Relaxed structures from a DFT study of C on Si's site at the C core of the basal 90° Shockley partial in SiC (P63mc)

They can include metastable forms and reference structures, such as a clean host or a free molecule. Learned potentials proposed many of the starting structures, and made any amorphous part.

The defect in the dipole's cell (C449Si447, charge +1, net moment 1 μB), relaxed in r2SCAN:
896
Lattice="19.5527 -20.1928 -1.5565 17.7566 20.1928 1.5522 0 0 12.3107" pbc="T T T"
Si 8.911 -2.367 -0.161
C 17.577 -17.966 -0.014
Si 19.371 -17.342 -0.009
C 19.453 -15.45 -0.011
Si 15.94 -14.792 -0.011
Si 21.244 -14.826 -0.012
C 15.969 -12.904 -0.011
C 21.282 -12.924 -0.014
Si 14.205 -12.271 -0.011
Si 19.512 -12.289 -0.012
Si 24.853 -12.317 -0.021
C 14.202 -10.399 -0.012
C 19.519 -10.397 -0.011
C 24.865 -10.403 -0.015
Si 12.427 -9.786 -0.013
Si 17.741 -9.765 -0.011
Si 23.083 -9.76 -0.013
Si 28.433 -9.767 -0.017
C 12.408 -7.913 -0.017
C 17.718 -7.872 -0.009
C 23.075 -7.848 -0.01
C 28.442 -7.835 -0.01
Si 8.875 -7.34 -0.028
Si 14.167 -7.279 -0.01
Si 19.487 -7.242 -0.009
Si 24.857 -7.204 -0.009
Si 30.236 -7.211 -0.018
C 8.874 -5.485 -0.048
C 14.124 -5.403 -0.006
C 19.434 -5.351 -0.007
C 24.829 -5.289 -0.004
C 30.262 -5.291 -0.021
Si 10.627 -4.879 -0.009
Si 5.43 -4.775 0.018
Si 15.868 -4.747 -0.005
Si 21.198 -4.709 -0.008
Si 32.084 -4.694 -0.012
Si 26.618 -4.627 0.028
C 10.597 -3.047 0.018
C 15.764 -2.855 0.003
C 21.084 -2.812 -0.01
C 32.165 -2.786 -0.017
Si 13.976 -2.252 0.007
Si 19.261 -2.199 -0.005
Si 24.647 -2.125 0.011
Si 30.378 -2.117 -0.029
C 13.776 -0.365 0.03
C 19.057 -0.313 -0.001
C 36.007 -0.304 -0.005
C 26.566 -2.687 0.085
Si 3.836 -2.23 0.054
C 4.048 -0.343 0.07
Si 5.922 0.187 0.126
Si 11.979 0.23 0.075
C 5.594 -2.854 0.165
Si 27.183 0.544 0.353
Si 9.383 0.193 1.202
C 7.865 -2.971 1.381
Si 25.069 0.536 1.418
C 8.969 2.085 1.414
C 20.23 -17.981 1.533
C 22.119 -15.469 1.528
C 16.805 -15.432 1.527
Si 23.921 -14.861 1.518
Si 18.585 -14.808 1.527
C 13.325 -12.881 1.528
C 18.622 -12.913 1.526
C 23.953 -12.947 1.52
Si 16.856 -12.28 1.527
Si 22.179 -12.3 1.524
C 11.547 -10.407 1.527
C 16.858 -10.397 1.527
C 22.19 -10.398 1.526
C 27.539 -10.413 1.521
Si 9.77 -9.801 1.524
Si 15.083 -9.774 1.527
Si 20.408 -9.764 1.528
Si 25.76 -9.761 1.524
C 9.761 -7.937 1.513
C 15.06 -7.891 1.527
C 20.39 -7.863 1.53
C 25.762 -7.836 1.529
Si 11.526 -7.321 1.527
Si 16.821 -7.255 1.53
Si 22.166 -7.229 1.53
Si 27.549 -7.195 1.533
C 6.252 -5.48 1.519
C 11.502 -5.461 1.531
C 16.768 -5.37 1.533
C 22.117 -5.332 1.532
C 27.557 -5.272 1.545
Si 7.985 -4.851 1.462
Si 13.234 -4.784 1.531
Si 18.523 -4.726 1.533
Si 23.89 -4.681 1.533
Si 29.385 -4.663 1.532
C 2.888 -2.868 1.542
C 13.151 -2.893 1.543
C 18.409 -2.832 1.535
C 23.777 -2.784 1.534
C 29.454 -2.761 1.532
C 6.406 -2.367 1.537
Si 11.377 -2.305 1.531
Si 16.603 -2.216 1.542
Si 21.937 -2.179 1.533
Si 33.119 -2.178 1.528
C 21.698 -0.294 1.53
C 33.353 -0.282 1.505
Si 19.893 0.329 1.54
Si 35.163 0.337 1.527
Si 29.93 0.401 1.517
C 3.35 2.192 1.549
C 19.727 2.221 1.542
Si 5.184 2.778 1.539
Si 10.752 2.752 1.514
Si 16.153 2.822 1.546
Si 21.468 2.868 1.541
Si 31.86 2.899 1.543
C 5.25 4.683 1.533
C 10.687 4.656 1.53
C 16.069 4.713 1.543
C 21.397 4.751 1.545
C 31.92 4.781 1.543
Si 7.056 5.299 1.507
Si 12.469 5.313 1.539
Si 17.838 5.357 1.543
Si 28.427 5.463 1.547
C 7.077 7.223 1.525
C 12.444 7.225 1.54
C 17.8 7.252 1.543
C 23.12 7.284 1.547
C 28.426 7.325 1.543
Si 10.654 7.849 1.537
Si 16.014 7.87 1.543
Si 21.342 7.89 1.544
Si 26.651 7.921 1.548
C 10.658 9.769 1.541
C 16.009 9.766 1.544
C 21.33 9.767 1.543
C 26.643 9.779 1.539
Si 14.231 10.401 1.543
Si 19.561 10.401 1.544
Si 24.867 10.387 1.54
C 14.254 12.309 1.546
C 19.578 12.294 1.545
C 24.864 12.252 1.536
Si 16.044 12.929 1.547
Si 21.355 12.91 1.545
C 16.1 14.825 1.549
C 21.405 14.798 1.55
Si 27.658 -2.105 1.6
C 11.139 -0.417 1.597
C 1.342 -0.315 1.55
C 16.39 -0.33 1.559
Si 3.15 0.304 1.566
Si 14.566 0.286 1.584
C 14.383 2.179 1.55
C 30.083 2.289 1.556
C 24.916 2.383 1.551
Si 26.664 2.998 1.598
C 26.666 4.848 1.571
Si 23.146 5.407 1.55
Si 17.898 15.451 1.55
C 18.011 17.347 1.557
Si 16.261 17.993 1.552
C 6.7 -0.729 1.744
C 28.155 -0.243 1.716
C 8.227 -0.57 2.442
C 5.602 -2.886 2.901
Si 8.762 -2.366 2.898
Si 8.876 -7.33 3.043
C 8.866 -5.466 3.014
Si 5.431 -4.789 3.034
Si 10.606 -4.829 3.047
C 10.54 -2.937 3.044
Si 3.834 -2.245 3.038
Si 24.682 -2.127 3.044
C 30.801 -0.251 3.016
C 24.411 -0.241 3.003
C 6.077 2.087 3.044
Si 7.943 2.706 2.964
C 7.953 4.632 3.023
C 17.573 -17.965 3.066
Si 19.368 -17.341 3.069
C 19.451 -15.449 3.066
Si 15.95 -14.78 3.067
Si 21.242 -14.825 3.065
C 15.975 -12.897 3.067
C 21.281 -12.923 3.063
Si 14.208 -12.273 3.068
Si 19.511 -12.289 3.066
Si 24.855 -12.319 3.056
C 14.205 -10.402 3.067
C 19.519 -10.397 3.067
C 24.866 -10.404 3.062
Si 12.43 -9.79 3.065
Si 17.74 -9.766 3.067
Si 23.084 -9.761 3.065
Si 28.433 -9.766 3.063
C 12.415 -7.923 3.06
C 17.717 -7.873 3.069
C 23.075 -7.848 3.068
C 28.442 -7.834 3.073
Si 14.17 -7.281 3.064
Si 19.487 -7.243 3.069
Si 24.858 -7.206 3.068
Si 30.236 -7.212 3.074
C 14.127 -5.404 3.065
C 19.432 -5.352 3.071
C 24.831 -5.292 3.069
C 30.263 -5.291 3.083
Si 15.868 -4.745 3.072
Si 21.197 -4.711 3.071
Si 32.09 -4.701 3.074
Si 26.621 -4.629 3.073
C 15.762 -2.852 3.078
C 21.08 -2.816 3.071
C 32.182 -2.802 3.079
C 26.573 -2.692 3.074
Si 13.969 -2.246 3.085
Si 19.26 -2.2 3.075
Si 30.41 -2.122 3.07
C 3.968 -0.353 3.104
C 13.694 -0.364 3.14
C 19.05 -0.315 3.074
C 36 -0.303 3.076
Si 5.767 0.18 3.126
Si 0.506 0.321 3.093
Si 17.245 0.312 3.087
Si 22.549 0.362 3.051
Si 32.562 0.366 3.055
C 11.663 2.12 3.085
C 17.072 2.205 3.083
C 22.357 2.247 3.081
C 32.707 2.256 3.077
C 27.527 2.375 3.144
Si 2.488 2.828 3.091
Si 13.453 2.782 3.09
Si 18.825 2.845 3.08
Si 24.07 2.934 3.101
Si 34.487 2.873 3.077
Si 29.279 3.002 3.09
C 13.378 4.681 3.08
C 18.742 4.731 3.081
C 24.032 4.801 3.099
C 29.299 4.851 3.082
Si 9.758 5.273 3.063
Si 15.157 5.335 3.082
Si 20.5 5.376 3.083
Si 25.782 5.45 3.105
Si 31.071 5.44 3.081
C 9.757 7.203 3.074
C 15.123 7.239 3.082
C 20.465 7.264 3.083
C 25.77 7.313 3.09
Si 7.977 7.856 3.068
Si 13.333 7.858 3.081
Si 18.684 7.881 3.082
Si 23.994 7.908 3.086
Si 29.31 7.924 3.082
C 13.333 9.766 3.082
C 18.675 9.768 3.082
C 23.983 9.772 3.081
Si 11.554 10.415 3.08
Si 16.901 10.4 3.083
Si 22.21 10.392 3.082
C 11.57 12.341 3.084
C 16.923 12.299 3.084
C 22.216 12.269 3.081
Si 13.369 12.948 3.084
Si 18.704 12.921 3.084
Si 23.988 12.86 3.075
C 18.758 14.81 3.087
C 13.414 14.851 3.085
Si 20.543 15.435 3.086
Si 15.226 15.466 3.087
C 15.331 17.366 3.089
Si 18.916 17.982 3.095
Si 11.814 0.221 3.188
Si 27.864 0.569 3.428
Si 8.322 0.198 4.28
C 8.061 -3.008 4.504
Si 29.982 0.541 4.487
C 8.794 2.07 4.494
C 20.23 -17.981 4.605
C 22.119 -15.469 4.601
C 16.803 -15.435 4.606
Si 23.922 -14.86 4.591
Si 18.585 -14.809 4.607
C 13.321 -12.887 4.607
C 18.622 -12.914 4.606
C 23.954 -12.947 4.594
Si 16.856 -12.279 4.607
Si 22.179 -12.3 4.601
C 11.547 -10.406 4.604
C 16.858 -10.397 4.607
C 22.19 -10.398 4.604
C 27.538 -10.414 4.598
Si 9.771 -9.801 4.598
Si 15.082 -9.772 4.606
Si 20.408 -9.763 4.605
Si 25.76 -9.76 4.602
C 9.761 -7.938 4.582
C 15.059 -7.889 4.605
C 20.391 -7.861 4.607
C 25.76 -7.834 4.607
Si 11.524 -7.318 4.59
Si 16.82 -7.255 4.607
Si 22.168 -7.227 4.607
Si 27.544 -7.186 4.612
C 11.499 -5.454 4.581
C 6.253 -5.445 4.588
C 16.767 -5.37 4.61
C 22.124 -5.327 4.609
C 27.535 -5.248 4.623
Si 8.019 -4.863 4.559
Si 13.24 -4.795 4.603
Si 18.522 -4.727 4.611
Si 23.902 -4.675 4.607
Si 29.34 -4.614 4.608
C 2.933 -2.865 4.597
C 13.166 -2.915 4.609
C 18.407 -2.833 4.614
C 23.811 -2.768 4.6
C 29.338 -2.635 4.605
Si 11.394 -2.363 4.62
Si 6.389 -2.298 4.566
Si 16.604 -2.217 4.617
Si 21.948 -2.177 4.604
Si 33.131 -2.178 4.609
C 1.363 -0.32 4.639
C 16.404 -0.331 4.624
C 21.701 -0.294 4.584
C 33.357 -0.284 4.606
Si 14.591 0.287 4.641
Si 19.891 0.329 4.605
Si 35.162 0.338 4.616
Si 25.117 0.392 4.594
C 3.368 2.182 4.63
C 14.398 2.18 4.623
C 19.723 2.22 4.618
C 24.96 2.286 4.631
C 30.137 2.387 4.621
Si 10.682 2.68 4.596
Si 5.208 2.757 4.615
Si 16.161 2.825 4.621
Si 21.462 2.868 4.618
Si 31.893 2.94 4.618
C 10.654 4.616 4.609
C 5.259 4.669 4.607
C 16.073 4.714 4.62
C 21.395 4.751 4.621
C 26.663 4.835 4.647
C 31.938 4.808 4.619
Si 7.064 5.285 4.584
Si 12.452 5.293 4.616
Si 17.84 5.358 4.62
Si 23.14 5.419 4.627
Si 28.426 5.453 4.63
C 7.08 7.215 4.602
C 12.436 7.214 4.617
C 17.801 7.253 4.62
C 23.116 7.291 4.625
C 28.426 7.318 4.623
Si 10.652 7.85 4.613
Si 16.015 7.871 4.62
Si 21.339 7.893 4.622
Si 26.651 7.919 4.626
C 10.658 9.77 4.618
C 16.009 9.766 4.621
C 21.329 9.768 4.621
C 26.643 9.777 4.616
Si 14.231 10.403 4.62
Si 19.56 10.401 4.621
Si 24.868 10.388 4.619
C 14.254 12.311 4.622
C 19.577 12.292 4.622
C 24.865 12.256 4.614
Si 16.044 12.93 4.623
Si 21.353 12.908 4.619
C 16.1 14.826 4.625
C 21.404 14.794 4.618
Si 17.898 15.452 4.626
C 18.009 17.35 4.632
Si 16.259 17.993 4.631
Si 27.386 -2.076 4.667
C 6.589 -0.412 4.687
Si 3.182 0.293 4.663
Si 26.667 2.979 4.671
C 11.017 -0.533 4.835
C 26.896 -0.236 4.78
C 9.474 -0.553 5.508
Si 8.969 -2.383 5.975
C 17.578 -17.966 6.142
Si 19.373 -17.343 6.146
C 19.455 -15.451 6.144
Si 15.94 -14.792 6.144
Si 21.246 -14.827 6.143
C 15.969 -12.904 6.144
C 21.283 -12.924 6.141
Si 14.205 -12.271 6.144
Si 19.512 -12.289 6.143
Si 24.853 -12.318 6.134
C 14.202 -10.399 6.144
C 19.519 -10.397 6.144
C 24.864 -10.404 6.14
Si 12.427 -9.785 6.142
Si 17.741 -9.765 6.145
Si 23.083 -9.76 6.143
Si 28.433 -9.767 6.138
C 12.407 -7.912 6.138
C 17.718 -7.872 6.146
C 23.075 -7.848 6.146
C 28.443 -7.835 6.145
Si 8.879 -7.348 6.121
Si 14.166 -7.279 6.144
Si 19.487 -7.242 6.147
Si 24.857 -7.205 6.146
Si 30.236 -7.211 6.138
C 8.886 -5.501 6.095
C 14.123 -5.402 6.147
C 19.433 -5.351 6.149
C 30.262 -5.291 6.134
Si 10.639 -4.883 6.138
Si 5.409 -4.809 6.13
Si 15.868 -4.747 6.15
Si 21.198 -4.709 6.147
Si 32.085 -4.694 6.144
C 10.647 -3.053 6.149
C 5.496 -2.925 6.113
C 21.084 -2.812 6.145
C 32.166 -2.786 6.139
Si 30.379 -2.117 6.127
C 24.253 -0.262 6.106
C 36.009 -0.305 6.15
C 30.643 -0.221 6.081
Si 22.493 0.355 6.133
Si 32.504 0.373 6.126
C 11.688 2.119 6.141
Si 7.953 2.715 6.085
C 7.958 4.638 6.122
Si 9.759 5.278 6.143
Si 7.978 7.857 6.145
Si 23.988 12.877 6.149
C 24.829 -5.289 6.152
Si 26.618 -4.627 6.184
C 15.765 -2.856 6.156
C 26.566 -2.688 6.241
Si 13.977 -2.253 6.158
Si 3.8 -2.238 6.159
Si 19.26 -2.199 6.151
Si 24.647 -2.125 6.167
C 13.78 -0.366 6.183
C 4.055 -0.347 6.224
C 19.056 -0.313 6.154
Si 11.986 0.227 6.226
Si 0.503 0.32 6.166
Si 17.238 0.311 6.167
C 6.1 2.131 6.178
C 17.069 2.203 6.163
C 22.349 2.247 6.153
C 32.697 2.256 6.155
C 27.515 2.356 6.222
Si 2.488 2.83 6.164
Si 13.464 2.793 6.153
Si 18.824 2.842 6.16
Si 24.066 2.937 6.153
Si 34.484 2.87 6.158
Si 29.27 2.955 6.176
C 13.382 4.687 6.155
C 18.742 4.729 6.16
C 24.03 4.803 6.159
C 29.293 4.822 6.168
Si 15.16 5.338 6.157
Si 20.5 5.375 6.161
Si 25.782 5.448 6.179
Si 31.064 5.43 6.16
C 9.759 7.207 6.151
C 15.125 7.24 6.158
C 20.464 7.263 6.161
C 25.77 7.312 6.167
Si 13.334 7.858 6.155
Si 18.684 7.88 6.16
Si 23.994 7.907 6.163
Si 29.31 7.926 6.16
C 13.335 9.764 6.157
C 18.674 9.767 6.16
C 23.983 9.772 6.158
Si 11.556 10.411 6.158
Si 16.9 10.4 6.16
Si 22.211 10.395 6.158
C 11.576 12.33 6.162
C 16.922 12.299 6.162
C 22.218 12.274 6.158
Si 13.372 12.945 6.163
Si 18.705 12.921 6.161
C 13.42 14.847 6.167
C 18.762 14.812 6.162
Si 20.553 15.433 6.158
Si 15.23 15.464 6.166
C 15.338 17.364 6.169
Si 18.938 17.977 6.163
Si 5.931 0.236 6.275
Si 27.183 0.544 6.509
Si 9.4 0.205 7.353
C 8.07 -3.026 7.521
Si 8.027 -4.873 7.616
Si 25.069 0.537 7.573
C 8.967 2.094 7.565
C 20.232 -17.983 7.688
C 22.12 -15.47 7.684
C 16.805 -15.432 7.682
Si 23.922 -14.86 7.677
Si 18.586 -14.808 7.682
C 13.324 -12.881 7.683
C 18.622 -12.913 7.682
C 23.954 -12.946 7.676
Si 16.856 -12.279 7.682
Si 22.179 -12.3 7.68
C 11.547 -10.406 7.683
C 16.858 -10.397 7.682
C 22.19 -10.398 7.682
C 27.539 -10.413 7.677
Si 9.77 -9.801 7.68
Si 15.082 -9.773 7.683
Si 20.408 -9.764 7.683
Si 25.76 -9.761 7.679
C 9.76 -7.938 7.669
C 15.058 -7.89 7.683
C 20.39 -7.863 7.685
C 25.762 -7.836 7.684
Si 11.525 -7.32 7.683
Si 16.82 -7.255 7.685
Si 22.165 -7.229 7.685
Si 27.549 -7.195 7.689
C 11.503 -5.46 7.687
C 6.253 -5.448 7.674
C 16.767 -5.369 7.689
C 22.117 -5.332 7.687
C 27.557 -5.272 7.7
Si 13.235 -4.784 7.687
Si 18.521 -4.726 7.688
Si 23.89 -4.682 7.688
Si 29.385 -4.663 7.687
C 2.901 -2.87 7.697
C 13.16 -2.894 7.699
C 18.406 -2.833 7.691
C 23.777 -2.784 7.69
C 29.454 -2.761 7.687
Si 6.373 -2.359 7.683
Si 11.389 -2.309 7.684
Si 16.6 -2.217 7.699
Si 21.936 -2.179 7.688
Si 33.124 -2.178 7.683
C 11.149 -0.42 7.747
C 1.346 -0.318 7.705
C 16.39 -0.331 7.715
C 21.698 -0.294 7.686
C 33.355 -0.283 7.66
Si 3.154 0.301 7.721
Si 14.565 0.284 7.74
Si 19.892 0.329 7.696
Si 35.165 0.336 7.682
Si 29.93 0.401 7.673
C 3.354 2.191 7.704
C 14.382 2.177 7.706
C 19.727 2.221 7.698
C 30.084 2.289 7.711
C 24.916 2.383 7.707
Si 5.184 2.791 7.696
Si 10.752 2.756 7.669
Si 16.153 2.821 7.702
Si 21.468 2.868 7.696
Si 31.86 2.899 7.698
C 5.25 4.691 7.688
C 10.688 4.658 7.685
C 16.068 4.712 7.698
C 21.398 4.751 7.7
C 26.666 4.848 7.727
C 31.92 4.781 7.698
Si 7.057 5.302 7.661
Si 12.469 5.314 7.694
Si 17.838 5.356 7.698
Si 23.146 5.408 7.706
Si 28.426 5.464 7.703
C 7.078 7.225 7.68
C 12.444 7.225 7.695
C 17.799 7.251 7.698
C 23.12 7.285 7.703
C 28.425 7.326 7.698
Si 10.655 7.851 7.692
Si 16.013 7.87 7.698
Si 21.342 7.891 7.7
Si 26.65 7.923 7.703
C 10.658 9.77 7.696
C 16.009 9.765 7.699
C 21.33 9.768 7.698
C 26.642 9.782 7.694
Si 14.231 10.401 7.698
Si 19.559 10.398 7.699
Si 24.865 10.391 7.695
C 14.254 12.309 7.701
C 19.574 12.288 7.7
C 24.862 12.26 7.689
Si 16.044 12.929 7.701
Si 21.348 12.901 7.698
C 16.102 14.825 7.704
C 21.392 14.782 7.698
Si 17.901 15.45 7.703
C 18.023 17.346 7.704
Si 16.268 17.992 7.704
Si 27.659 -2.105 7.755
Si 26.664 2.999 7.753
C 6.742 -0.524 7.91
C 28.155 -0.243 7.871
C 8.273 -0.524 8.625
Si 8.802 -2.352 9.063
Si 7.942 2.717 9.124
C 17.573 -17.965 9.22
Si 19.368 -17.341 9.223
C 19.451 -15.449 9.221
Si 15.95 -14.78 9.222
Si 21.242 -14.825 9.22
C 15.975 -12.897 9.222
C 21.281 -12.923 9.219
Si 14.208 -12.273 9.223
Si 19.511 -12.289 9.221
Si 24.855 -12.318 9.213
C 14.204 -10.401 9.223
C 19.518 -10.397 9.222
C 24.866 -10.404 9.218
Si 12.429 -9.789 9.221
Si 17.74 -9.766 9.223
Si 23.084 -9.761 9.22
Si 28.433 -9.766 9.219
C 12.412 -7.921 9.218
C 17.717 -7.873 9.224
C 23.075 -7.848 9.223
C 28.443 -7.834 9.228
Si 8.878 -7.333 9.204
Si 14.168 -7.28 9.221
Si 19.486 -7.243 9.224
Si 24.857 -7.206 9.223
Si 30.236 -7.212 9.23
C 8.873 -5.475 9.18
C 14.125 -5.403 9.224
C 19.432 -5.352 9.227
C 24.831 -5.292 9.224
C 30.264 -5.291 9.238
Si 5.409 -4.812 9.23
Si 10.611 -4.826 9.208
Si 15.867 -4.745 9.229
Si 21.196 -4.711 9.226
Si 32.091 -4.701 9.229
Si 26.621 -4.629 9.229
C 10.567 -2.933 9.215
C 15.759 -2.852 9.238
C 21.079 -2.816 9.227
C 32.184 -2.802 9.233
C 26.573 -2.692 9.229
Si 3.794 -2.246 9.243
Si 13.963 -2.247 9.248
Si 19.258 -2.2 9.231
Si 24.682 -2.127 9.199
Si 30.411 -2.122 9.225
C 19.049 -0.315 9.23
C 30.801 -0.251 9.171
C 36.002 -0.304 9.231
C 24.411 -0.241 9.158
Si 0.508 0.319 9.249
Si 17.244 0.312 9.243
Si 22.549 0.362 9.206
Si 32.562 0.366 9.21
C 6.069 2.126 9.22
C 11.661 2.119 9.241
C 17.071 2.204 9.238
C 22.357 2.247 9.236
C 32.707 2.256 9.232
Si 2.49 2.827 9.247
Si 13.452 2.782 9.245
Si 18.825 2.845 9.235
Si 34.487 2.873 9.232
Si 29.279 3.003 9.245
C 7.954 4.639 9.179
C 13.377 4.68 9.236
C 18.742 4.731 9.236
C 29.299 4.851 9.237
Si 9.759 5.276 9.219
Si 15.157 5.335 9.238
Si 20.5 5.376 9.238
Si 31.071 5.44 9.237
C 9.758 7.206 9.229
C 15.123 7.239 9.237
C 20.465 7.264 9.238
C 25.77 7.315 9.246
Si 7.978 7.857 9.223
Si 13.334 7.859 9.236
Si 18.683 7.88 9.237
Si 23.994 7.91 9.241
Si 29.31 7.925 9.238
C 13.333 9.767 9.238
C 18.674 9.766 9.238
C 23.984 9.775 9.236
Si 11.554 10.415 9.236
Si 16.9 10.4 9.238
Si 22.211 10.395 9.237
C 11.571 12.342 9.239
C 16.921 12.298 9.24
C 22.216 12.274 9.236
Si 13.37 12.948 9.239
Si 18.703 12.919 9.24
Si 23.988 12.876 9.231
C 18.759 14.809 9.242
C 13.416 14.851 9.24
Si 20.545 15.428 9.241
Si 15.23 15.465 9.243
C 15.339 17.366 9.244
Si 18.923 17.978 9.25
C 5.501 -2.937 9.257
C 13.693 -0.366 9.298
C 3.971 -0.35 9.264
Si 5.765 0.236 9.298
Si 11.813 0.219 9.344
C 27.527 2.375 9.3
Si 24.07 2.934 9.257
C 24.032 4.802 9.255
Si 25.782 5.451 9.261
Si 27.865 0.569 9.583
Si 8.333 0.218 10.446
Si 29.982 0.541 10.642
C 9.759 -7.935 10.745
Si 11.522 -7.315 10.749
C 11.496 -5.45 10.746
Si 8.017 -4.857 10.716
C 8.056 -3.001 10.65
C 21.701 -0.294 10.74
Si 25.117 0.392 10.75
C 8.795 2.082 10.655
Si 7.064 5.287 10.743
C 20.228 -17.979 10.761
Si 22.038 -17.361 10.765
C 22.118 -15.467 10.758
C 16.803 -15.434 10.761
Si 23.921 -14.858 10.752
Si 18.584 -14.809 10.762
C 13.321 -12.887 10.762
C 18.621 -12.914 10.761
C 23.953 -12.945 10.751
Si 16.856 -12.279 10.762
Si 22.178 -12.299 10.757
C 11.547 -10.406 10.76
C 16.858 -10.397 10.762
C 22.19 -10.398 10.759
C 27.538 -10.414 10.754
Si 9.77 -9.8 10.757
Si 15.082 -9.772 10.761
Si 20.408 -9.763 10.761
Si 25.76 -9.76 10.757
C 15.059 -7.888 10.761
C 20.391 -7.861 10.762
C 25.76 -7.834 10.762
Si 16.82 -7.255 10.763
Si 22.168 -7.227 10.762
Si 27.544 -7.186 10.767
C 6.252 -5.441 10.769
C 16.767 -5.37 10.766
C 22.124 -5.327 10.764
C 27.535 -5.248 10.779
Si 13.237 -4.794 10.764
Si 18.521 -4.727 10.766
Si 23.902 -4.675 10.762
Si 29.34 -4.614 10.764
C 2.933 -2.863 10.801
C 13.156 -2.915 10.779
C 18.406 -2.833 10.769
C 23.811 -2.768 10.755
C 29.338 -2.635 10.76
Si 11.382 -2.364 10.798
Si 6.388 -2.29 10.814
Si 16.603 -2.216 10.774
Si 21.948 -2.177 10.759
Si 33.131 -2.178 10.764
Si 27.386 -2.076 10.822
C 6.592 -0.403 10.836
C 1.361 -0.319 10.797
C 16.402 -0.33 10.781
C 33.357 -0.284 10.761
Si 3.179 0.295 10.822
Si 14.589 0.287 10.798
Si 19.891 0.329 10.76
Si 35.162 0.338 10.771
C 3.368 2.184 10.79
C 14.398 2.18 10.779
C 19.723 2.22 10.773
C 24.96 2.286 10.786
C 30.137 2.387 10.776
Si 10.682 2.684 10.753
Si 5.207 2.764 10.787
Si 16.161 2.825 10.777
Si 21.462 2.868 10.773
Si 31.893 2.94 10.773
Si 26.667 2.98 10.826
C 10.655 4.618 10.764
C 5.258 4.674 10.773
C 16.073 4.714 10.775
C 21.395 4.752 10.777
C 26.663 4.835 10.802
C 31.939 4.809 10.774
Si 12.452 5.295 10.771
Si 17.84 5.358 10.776
Si 23.14 5.42 10.782
Si 28.426 5.453 10.786
C 7.08 7.216 10.759
C 12.436 7.215 10.773
C 17.801 7.252 10.776
C 23.116 7.292 10.779
C 28.425 7.319 10.778
Si 10.652 7.851 10.769
Si 16.015 7.871 10.775
Si 21.34 7.894 10.778
Si 26.651 7.922 10.782
C 10.658 9.77 10.773
C 16.009 9.766 10.776
C 21.329 9.77 10.776
C 26.642 9.781 10.773
Si 14.231 10.403 10.776
Si 19.558 10.399 10.777
Si 24.866 10.393 10.775
C 14.254 12.312 10.778
C 19.573 12.288 10.778
C 24.862 12.265 10.772
Si 16.045 12.93 10.779
Si 21.347 12.901 10.777
C 16.102 14.826 10.782
C 21.391 14.781 10.779
Si 17.902 15.451 10.784
C 18.022 17.35 10.794
Si 16.266 17.992 10.788
C 26.896 -0.236 10.935
C 11.009 -0.533 10.997
C 9.466 -0.547 11.672
C 30.643 -0.221 12.236
Si 7.953 2.711 12.247
C 24.253 -0.262 12.261
Si 0.5 0.323 12.322
Si 17.238 0.312 12.322
Si 22.493 0.355 12.289
Si 32.504 0.373 12.281
C 6.105 2.104 12.349
C 11.688 2.121 12.296
C 17.069 2.204 12.318
C 22.349 2.247 12.308
C 32.697 2.257 12.31
Si 13.464 2.794 12.308
Si 18.824 2.842 12.315
Si 24.066 2.937 12.308
Si 34.483 2.87 12.313
Si 29.27 2.955 12.331
C 7.957 4.636 12.28
C 13.382 4.687 12.311
C 18.742 4.729 12.315
C 24.03 4.803 12.314
C 29.293 4.822 12.323
Si 9.758 5.277 12.299
Si 15.16 5.338 12.312
Si 20.5 5.375 12.316
Si 25.782 5.448 12.334
Si 31.064 5.43 12.315
C 9.758 7.206 12.307
C 15.125 7.24 12.313
C 20.464 7.263 12.316
C 25.77 7.312 12.322
Si 7.977 7.857 12.301
Si 13.334 7.858 12.311
Si 18.684 7.88 12.316
Si 23.993 7.908 12.318
Si 29.31 7.926 12.315
C 13.335 9.764 12.313
C 18.674 9.767 12.316
C 23.983 9.773 12.313
Si 11.556 10.41 12.313
Si 16.9 10.4 12.316
Si 22.212 10.395 12.315
C 11.576 12.33 12.317
C 16.922 12.3 12.318
C 22.218 12.276 12.315
Si 13.372 12.946 12.319
Si 18.705 12.922 12.318
Si 23.988 12.881 12.316
C 13.42 14.847 12.322
C 18.763 14.813 12.322
Si 20.554 15.434 12.326
Si 15.23 15.464 12.321
C 15.338 17.364 12.324
Si 18.938 17.978 12.342
C 27.515 2.356 12.377
